Computed values

Ba2AlGeP (space group P21/m) | PET-OMat-S (machine-learned potential) | bulk modulus B: 27 GPa